Calculated properties

Compound; Space group; Theory; Relative contribution of polar optical phonons to hole scattering in the pure crystal at 600 K [%]; Best-to-worst-axis S²σ ratio at 600 K from AMSET, at the hole concentration that maximises the best-axis S²σ; Doping-optimised p-type AMSET power factor along the most favourable axis at 600 K [μW/(cm K²)]; AMSET electrical conductivity at 600 K for a hole concentration of 10¹⁹ cm⁻³ [S/cm]; Hole drift mobility μ computed using AMSET at a carrier density of 10¹⁹ cm⁻³ and 600 K [cm² V⁻¹ s⁻¹]
chalcopyrite CuAlS2; I-42d; AMSET without the carriers' screening of phonons (r²SCAN's bands fitted to HSE06's, with spin-orbit coupling); 98; 1.1; 14.7; 8; 5
Be2TeSe; I-42d; AMSET without the carriers' screening of phonons (r²SCAN's bands fitted to HSE06's, with spin-orbit coupling); 88; 1.0; 17.4; 53; 33
Bi2CaMg2; P-3m1; AMSET without the carriers' screening of phonons (r²SCAN's bands fitted to HSE06's, with spin-orbit coupling); 97; 1.2; 14.3; 90; 56
BeSiSb2; I-42d; AMSET without the carriers' screening of phonons (r²SCAN's bands fitted to HSE06's, with spin-orbit coupling); 64; 1.1; 58.1; 426; 266
AuNa2P; Cmcm; AMSET without the carriers' screening of phonons (r²SCAN's bands fitted to HSE06's, with spin-orbit coupling); 92; 15.5; 34.4; 17; 10
Sr4Se3S; R-3m; AMSET without the carriers' screening of phonons (r²SCAN's bands fitted to HSE06's, with spin-orbit coupling); 98; 4.5; 3.2; 6; 4
rock-salt barium polonide; -; AMSET without the carriers' screening of phonons (r²SCAN's bands fitted to HSE06's, with spin-orbit coupling); 98; 1.0; 4.9; 23; 15
LaOPZn; P4/nmm; AMSET without the carriers' screening of phonons (r²SCAN's bands fitted to HSE06's, with spin-orbit coupling); 97; 15.3; 17.1; 18; 11
K2PtO2; Immm; AMSET without the carriers' screening of phonons (r²SCAN's bands fitted to HSE06's, with spin-orbit coupling); 97; 115.3; 8.8; 1; 1
ordered Hg0.2Zn0.8S; R3m; AMSET without the carriers' screening of phonons (r²SCAN's bands fitted to HSE06's, with spin-orbit coupling); 91; 141.8; 7.4; 5; 3
CdInAsS; R3m; AMSET without the carriers' screening of phonons (r²SCAN's bands fitted to HSE06's, with spin-orbit coupling); 91; 15.6; 15.0; 54; 34
rock-salt BaTe; Fm-3m; AMSET without the carriers' screening of phonons (r²SCAN's bands fitted to HSE06's, with spin-orbit coupling); 98; 1.0; 5.0; 12; 7